rhombohedral AlPSZn (space group R3m) by r2SCAN → r2SCAN-BTE κ_l ∥ a at 300 K 22.66 W m-1 K-1, κ_ph(300 K) parallel to b from the Peierls–Boltzmann equation at the r²SCAN level 22.66 W m-1 K-1, lattice thermal conductivity κ_L in the c direction at 300 K from the phonon BTE with the r2SCAN functional 19.44 W m-1 K-1, phonon mean-free-path at a normalised accumulated thermal conductivity of 0.5 at 300 K (Peierls–Boltzmann equation, r²SCAN) 159.5 nm, isotope-pure κ_ph at T = 300 K, averaged over directions (BTE, r2SCAN) 22.41 W m-1 K-1, τ_4ph⁻¹/τ_tot⁻¹ for heat-carrying modes (r2SCAN-BTE, T = 300 K) 8.0 %
rhombohedral Ga₃NO₃ (space group R3̄m) by HSE06 → κ_ph at 300 K along the most thermally conductive direction, from the BTE at the HSE06 level 14.49 W m-1 K-1